First-principles data

| Compound | Symmetry | System | Theory | Remark | Result |
|---|---|---|---|---|---|
| Sr$_3$In$_3$Ge$_2$TaO$_{14}$ | P321, no. 150 | - | DFT-PBEsol | - | K$_0$ 93 GPa |
| Ti$_2$PdAg | Fm$\bar{3}$m, no. 225 | - | PBEsol+DMFT | - | maximum dynamically screened moment of a d shell in the paramagnetic state 0.557 Bohr magnetons; largest instantaneous d-shell magnetic moment 1.750 Bohr magnetons; mass enhancement m*/m 1.473 |
| YNiS$_3$ | Pnma, no. 62 | - | DFT (LDA) | - | electronic density of states near the Fermi level (within about 0.4 eV) 0.466 states/eV per atom |
| Ti$_2$AlC MAX phase | - | - | PBEsol+DMFT | - | maximum dynamically screened moment of a d shell in the paramagnetic state 0.084 Bohr magnetons; largest instantaneous d-shell magnetic moment 1.553 Bohr magnetons; mass enhancement m*/m 1.103 |
| LiCa$_2$AgCl$_6$ | R3, no. 146 | biaxial ε$_∥$ = -1%, (0001) plane | DFT-HSE06 | - | electron band mass 0.48 m₀ |
| Ta$_2$Ti$_3$C$_2$N$_3$ | P3m1, no. 156 | - | MACE-MPA-0 (machine-learned potential) | - | G$_{VRH}$ 76.47 GPa; Hill-averaged Young's modulus 209.7 GPa; C$_{11}$ 486.5 GPa; C$_{12}$ 181.4 GPa; C$_{13}$ 128.1 GPa; C$_{33}$ 600.0 GPa |
| TaNbC$_2$ | Cm, no. 8 | - | DFT-PBEsol | - | electronic density of states near the Fermi level (within about 0.4 eV) 0.330 states/eV per atom |
| CaReSb2 | P4/nmm | - | HSEsol | - | computed electronic band gap 0.0 eV |
| Pd3Cu3Au2 | Cmmm | - | DFT-PBEsol | - | computed electronic band gap 0.0 eV |
| CsRb$_2$PO$_4$ | I$\bar{4}$2m, no. 121 | - | DFT-HSE06 | - | ρ$_{calc}$ 3.965 g/cm3; average nearest-neighbour interatomic distance 2.061 Å; cell parameter a 6.587 Å; length of lattice vector c 7.698 Å; average nearest-neighbor distance at the 4-coordinate P site 1.549 Å |
| GaSnO$_3$ | P$\bar{3}$1m, no. 162 | - | r²SCAN+D3(BJ) | - | average volume per atom 15 Å³ per atom |
| C$_6$H$_8$P$_2$ | P2$_1$/c, no. 14 | - | r²SCAN+D4 | doubtful: it includes the strain energy of another functional's geometry | ΔH$_f$ 0.0 eV per atom |